At the r²SCAN+rVV10 level, a 3-atom Cu cluster on α-cristobalite SiO2(101) with 4.9 Si-CH3 per nm² (lowest flat-lying form) (remark: the flat form isn't level) shows a shortest Cu-Cu distance within the cluster of 2.27 Å, a shortest distance to a surface H atom of 1.87 Å, a net Bader charge on the cluster of 0.05 e, a net Hirshfeld spin moment on the cluster of 0.9 μB and an adhesion energy against the free cluster frozen in this shape (positive if bound) of 0.96 eV.
According to r²SCAN+rVV10, a 6-atom Cu cluster on a free monolayer of MoS2, with one top S in 16 missing (lowest heaped or upright form) has a shortest Cu-Cu distance within the cluster of 2.36 Å, a shortest distance to a surface S atom of 2.22 Å, a net Bader charge on the cluster of 0.85 e, a net Hirshfeld spin moment on the cluster of 0.6 μB and an adhesion energy against the free cluster frozen in this shape (positive if bound) of 6.11 eV.
At the r²SCAN+rVV10 level, a 4-atom Cu cluster on monolayer 1T-HfS2 (lowest heaped or upright form) shows a shortest Cu-Cu distance within the cluster of 2.33 Å, a shortest distance to a surface S atom of 2.24 Å, a net Bader charge on the cluster of 1.15 e, a net Hirshfeld spin moment on the cluster of 0.0 μB and an adhesion energy against the free cluster frozen in this shape (positive if bound) of 4.98 eV.
According to DFT (PBEsol), a 5-atom Cu cluster on bare TiN(111), ending in Ti (lowest heaped or upright form) (remark: the slab's magnetism may be an artefact) has a shortest Cu-Cu distance within the cluster of 2.36 Å, a shortest distance to a surface Ti atom of 2.45 Å, a net Bader charge on the cluster of -2.27 e, a net Hirshfeld spin moment on the cluster of 0.0 μB and an adhesion energy against the free cluster frozen in this shape (positive if bound) of 10.46 eV.